## KCd4As3 (space group #166)
r2SCAN+rVV10 results
optical reflectivity R at 450 nm: 40 %
optical reflectivity R at 550 nm: 32 %
optical reflectivity R at 633 nm: 35 %
optical reflectivity R at 650 nm: 37 %

## YSc3 (space group P-6m2)
r²SCAN results
optical reflectivity R at 450 nm: 58 %
optical reflectivity R at 550 nm: 55 %
optical reflectivity R at 633 nm: 54 %
optical reflectivity R at 650 nm: 53 %

## Y2ZnGa2 (space group #127)
r²SCAN results
optical reflectivity R at 450 nm: 49 %
optical reflectivity R at 550 nm: 45 %
optical reflectivity R at 633 nm: 52 %
optical reflectivity R at 650 nm: 53 %

## RhPtIn2 (space group #123)
r²SCAN results
optical reflectivity R at 450 nm: 48 %
optical reflectivity R at 550 nm: 43 %
optical reflectivity R at 633 nm: 42 %
optical reflectivity R at 650 nm: 42 %

## Sr3Pt3Zn2 (space group #63)
r²SCAN results
optical reflectivity R at 450 nm: 42 %
optical reflectivity R at 550 nm: 48 %
optical reflectivity R at 633 nm: 51 %
optical reflectivity R at 650 nm: 50 %

## La2Rh4PdSb3 (space group P-4m2)
r²SCAN results
optical reflectivity R at 450 nm: 43 %
optical reflectivity R at 550 nm: 46 %
optical reflectivity R at 633 nm: 50 %
optical reflectivity R at 650 nm: 50 %

## Mo4Mn3 (space group #191)
r²SCAN results
optical reflectivity R at 450 nm: 57 %
optical reflectivity R at 550 nm: 60 %
optical reflectivity R at 633 nm: 63 %
optical reflectivity R at 650 nm: 63 %

## Sc5P4O (space group I4)
r²SCAN results
optical reflectivity R at 450 nm: 38 %
optical reflectivity R at 550 nm: 37 %
optical reflectivity R at 633 nm: 37 %
optical reflectivity R at 650 nm: 37 %

## Cu8Zn2Ga (space group Immm)
r²SCAN results
optical reflectivity R at 450 nm: 52 %
optical reflectivity R at 550 nm: 74 %
optical reflectivity R at 633 nm: 86 %
optical reflectivity R at 650 nm: 87 %

## Sc2Pd2Au (space group P4/mbm)
r²SCAN results
optical reflectivity R at 450 nm: 44 %
optical reflectivity R at 550 nm: 43 %
optical reflectivity R at 633 nm: 49 %
optical reflectivity R at 650 nm: 49 %

## Mg2Pd3Cu3 (space group #47)
r²SCAN results
optical reflectivity R at 450 nm: 58 %
optical reflectivity R at 550 nm: 64 %
optical reflectivity R at 633 nm: 65 %
optical reflectivity R at 650 nm: 65 %

## BaAgF4 (space group #63)
r²SCAN results
optical reflectivity R at 450 nm: 0.0 %
optical reflectivity R at 550 nm: 41 %
optical reflectivity R at 633 nm: 55 %
optical reflectivity R at 650 nm: 62 %